monoclinic Ti$_2$GeSi$_3$(100) surface (space group C2, #5) (8.4 Å thick film) was studied in WC (remark: doubtful: it includes the strain energy of another functional's geometry), where its surface energy per unit area equals 1.95 J m⁻².
CrSi2-type TaGe$_2$(0001) surface (11.2 Å thick film) was studied in DFT-PBEsol, where its DOS near E$_F$ (about ±0.2 eV) equals 0.718 states/eV per atom.